Calculated properties

GGA-PBE run on (110) Ta3MoCo2 surface [Fmm2], 8.6-Å-thick slab finished: D(E) averaged from about 0.2 eV below to about 0.2 eV above EF = 1.088 states/eV per atom
LDA run on (0001) hexagonal close-packed ruthenium surface, 6.4-Å-thick slab finished: D(E) averaged from about 0.2 eV below to about 0.2 eV above EF = 0.889 states/eV per atom
r²SCAN run on NaGa4 [I4/mmm], (100) surface, 8.4 Å film (remark: doubtful) finished: D(E) averaged from about 0.2 eV below to about 0.2 eV above EF = 0.362 states/eV per atom
r2SCAN+D3(BJ) run on PdPtSTe [R3m], sheet, 4 layers finished: D(E) averaged from about 0.2 eV below to about 0.2 eV above EF = 0.526 states/eV per atom
PBE+D3(BJ) run on ordered Ta0.5Nb0.5SSe [C2/m], sheet, 1L nanosheet finished: D(E) averaged from about 0.2 eV below to about 0.2 eV above EF = 0.518 states/eV per atom
PBE+SOC run on (110) ordered Hf0.5Zr0.5C surface [P4/mmm], 11.5-Å-thick slab finished: D(E) averaged from about 0.2 eV below to about 0.2 eV above EF = 0.195 states/eV per atom
r2SCAN+rVV10 run on ZrRuNiSi2 [I-4m2], (100) surface, 7.7 Å film finished: D(E) averaged from about 0.2 eV below to about 0.2 eV above EF = 0.683 states/eV per atom
GGA-PBE run on (010) W4Ag surface [Fmmm], 4.5-Å-thick slab finished: D(E) averaged from about 0.2 eV below to about 0.2 eV above EF = 0.771 states/eV per atom
GGA-PBEsol run on WGe2 (tungsten digermanide) [I4/mmm], (100) face, 5.0-Å-thick slab finished: D(E) averaged from about 0.2 eV below to about 0.2 eV above EF = 0.495 states/eV per atom
GGA-PBEsol run on (001) rocksalt gadolinium nitride surface, 19.7-Å-thick slab (remark: doubtful) finished: D(E) averaged from about 0.2 eV below to about 0.2 eV above EF = 0.034 states/eV per atom, spin polarisation near the Fermi level = 72.70 %
GGA-PBEsol run on AgCuIn6 [C2/m] finished: D(E) averaged from about 0.2 eV below to about 0.2 eV above EF = 0.368 states/eV per atom
r²SCAN run on ordered NiGe0.5Si0.5, (010) film, ~12 Å thick, indexed on the ordered crystal's axes, outermost Ge replaced by Ta finished: D(E) averaged from about 0.2 eV below to about 0.2 eV above EF = 0.530 states/eV per atom